Simulation summary

[PET-OMat-S (machine-learned potential)] SrMnO3 (strontium manganite) (space group P63/mmc, hexagonal): lowest optical phonon at the zone centre (negative if imaginary) = -72.01 cm⁻¹
[SevenNet-l3i5 (machine-learned potential)] MgSiNi3 (space group Pm-3m, cubic): lowest optical phonon at the zone centre (negative if imaginary) = -144.0 cm⁻¹
[PBE+D3(BJ)] epsilon-indium monoselenide (space group P-6m2, hexagonal): lowest optical phonon at the zone centre (negative if imaginary) = 14.92 cm⁻¹
[DFT (PBEsol)] PbZnS2 (space group R-3m, rhombohedral): lowest optical phonon at the zone centre (negative if imaginary) = 22.73 cm⁻¹
[DFT (PBEsol)] CaMg2As2 (space group P-3m1), +1.6% biaxial strain in the (0001) plane, other dimensions held: lowest optical phonon at the zone centre (negative if imaginary) = 106.7 cm⁻¹, mean electronic relative permittivity = 9.246
[PBEsol+D3(BJ)] CsLiAu2Cl6 (space group I-4m2): lowest optical phonon at the zone centre (negative if imaginary) = -168.9 cm⁻¹
[MACE-MPA-0 (machine-learned potential)] HfZrNb2O8 (space group P2, monoclinic): lowest optical phonon at the zone centre (negative if imaginary) = 70.92 cm⁻¹
[vdW-DF] rhombohedral bismuth, -1.5% biaxial strain in the (0001) plane, other dimensions held: lowest optical phonon at the zone centre (negative if imaginary) = 93.09 cm⁻¹
[PET-OMAD-S (machine-learned potential)] Sc3GaAlN5 (space group Cm, monoclinic): lowest optical phonon at the zone centre (negative if imaginary) = 110.6 cm⁻¹
[MACE-MPA-0+D3(BJ) (machine-learned potential)] B4N3As (space group P-6m2, hexagonal), on the lattice of B4N3P: lowest optical phonon at the zone centre (negative if imaginary) = -908.7 cm⁻¹
[r²SCAN+rVV10] ScIn2AlO6 (space group P-6m2, hexagonal): lowest optical phonon at the zone centre (negative if imaginary) = 85.57 cm⁻¹
[DFT-LDA] h-magnesium oxide: lowest optical phonon at the zone centre (negative if imaginary) = 294.6 cm⁻¹